At the HSE06 on r²SCAN+rVV10 geometries level, O-deficient, N-doped tetragonal ZrO<sub>2</sub> (P42/nmc) with 3.12% N on anion sites and 1.56% compensating vacancies on O sites (in its most stable orientation for a coherent match to the (111) plane of the polar polymorph under +2% biaxial strain, Zr<sub>32</sub>O<sub>61</sub>N<sub>2</sub> supercell) (remark: the same calculation in r2SCAN+rVV10 missed its lab check; the tetragonal cell is distorted, and is tetragonal only on average) shows an energy relative to the polar Pca21 film of 4.1 meV per formula unit. At the DFT-LDA level, t-HfO<sub>2</sub>:Y (P42/nmc) with 6.25% Y on the cation sublattice and 1.56% charge-compensating V_O on the O sublattice (epitaxially strained to the (001) plane of the polar phase at -2% biaxial strain, in its own lowest-energy orientation, single Hf<sub>30</sub>Y<sub>2</sub>O<sub>63</sub> SQS) (remark: the same calculation in r2SCAN+rVV10 missed its lab check) shows an energy relative to the polar Pca21 film of 15.8 meV per formula unit. According to DFT-LDA, N-doped antipolar Pbca HfO<sub>2</sub> (3.12% of anion sites) with charge-compensating vacancies on 1.56% of the O sites (in its most stable orientation for a coherent match to the (001) plane of the polar polymorph under -2% biaxial strain, Hf<sub>32</sub>O<sub>61</sub>N<sub>2</sub> supercell) (remark: not checked against measurements) has an energy relative to the polar Pca21 film of -48.3 meV per formula unit. At the HSE06 on r²SCAN+rVV10 geometries level, La-doped antipolar orthorhombic Pbca HfO<sub>2</sub> with 12.5% La on the cation sites and 3.12% charge-compensating O vacancies on the O sites (epitaxially strained to the (111) plane of the polar phase at 0% biaxial strain, in its own lowest-energy orientation, single Hf<sub>28</sub>La<sub>4</sub>O<sub>62</sub> SQS) (remark: not checked against measurements) shows an energy relative to the polar Pca21 film of 1.6 meV per formula unit.